Computed values

Calculations on a Ga atom (neighbours O at 1.81, 1.83 and 1.91 Å; H at 1.64 Å; nearest metal In at 3.14 Å; 1.64 Å from the defect) at an O vacancy holding two H (charge +2; as one H on metal and a hydroxyl; the missing O was bonded to 2 In and 1 Ga; nearest metals Ga at 1.7 Å, In at 2.0 Å, In at 2.4 Å, Ga at 3.3 Å and Zn at 3.8 Å) in low-density amorphous structure of InGaZnO4 at 4.75 grams per cubic centimetre with LAK ΔSCF on r2SCAN geometries (remark: not checked against measurements; a learned potential made the glass; without the cell's charged background, about 0.2 eV higher per unit of positive charge) yield a Ga 2p core-level shift (CLS) from the mean Ga binding energy in the pristine film of 0.47 eV.